Computed values

C₁₇H₁₇ClN₂O₃ (P1̄), vacancy on the O sublattice, chemical potentials from equilibrium with the compound's decomposition products, position 2i, (x, y, z) = (0.36, 0.1, 0.65) / r²SCAN+rVV10 with HSE06 band edges (remark: Its formation energy is below zero at every Fermi level, so either the crystal takes up this defect in bulk, or a competing phase that would limit it isn't listed) / formation energy (charge 0, Fermi level at VBM): -0.43 eV / formation energy (charge -1, Fermi level at VBM): 2.46 eV / formation energy (charge -2, Fermi level at VBM): 5.91 eV
ZnTe (F-43m), Ti on Zn's site, in the growth that favours it most / r²SCAN+rVV10 with HSE06 band edges / formation energy (charge +2, Fermi level at VBM): 0.18 eV / formation energy (charge +1, Fermi level at VBM): 0.33 eV / formation energy (charge 0, Fermi level at VBM): 1.10 eV / formation energy (charge -1, Fermi level at VBM): 3.59 eV
monoclinic ZrO₂, Co in an interstitial position, in the growth limit that most favours this defect / r²SCAN with HSE06 band edges / formation energy (charge +4, Fermi level at VBM): -5.34 eV / formation energy (charge +3, Fermi level at VBM): -5.04 eV / formation energy (charge +2, Fermi level at VBM): -3.67 eV / formation energy (charge +1, Fermi level at VBM): -0.61 eV / formation energy (charge 0, Fermi level at VBM): 3.39 eV / formation energy (charge -1, Fermi level at VBM): 7.80 eV
Ba₂GeTe₂Se₂ (P2₁/m), substitutional N on the Se site, in the growth limit that most favours this defect / r²SCAN+rVV10 with HSE06 band edges (remark: further charges may be stable) / formation energy (charge 0, Fermi level at VBM): 3.27 eV / formation energy (charge -1, Fermi level at VBM): 3.69 eV
rutile SnO₂, substitutional Cr on the Sn site, in the growth limit that most favours this defect / r²SCAN with HSE06 band edges / formation energy (charge +2, Fermi level at VBM): -0.55 eV / formation energy (charge +1, Fermi level at VBM): -0.39 eV / formation energy (charge 0, Fermi level at VBM): 0.76 eV / formation energy (charge -1, Fermi level at VBM): 2.97 eV
BaMg₃TiN₄ (Cm), substitutional K on the Ba site, in the growth limit that most favours this defect / r²SCAN with HSE06 band edges (remark: further charges may be stable) / formation energy (charge 0, Fermi level at VBM): 1.82 eV / formation energy (charge -1, Fermi level at VBM): 2.41 eV
wurtzite AlSb (P63mc), C on Sb's site, in the growth that favours it most / r²SCAN+rVV10 with HSE06 band edges / formation energy (charge 0, Fermi level at VBM): 2.16 eV / formation energy (charge -1, Fermi level at VBM): 2.21 eV
BiGaTe (Cm), substitutional Se on the Te site, 2a site (0.78, 0, 0.21), most favorable growth conditions for the defect / r²SCAN+rVV10 with HSE06 band edges / formation energy (charge 0, Fermi level at VBM): 0.07 eV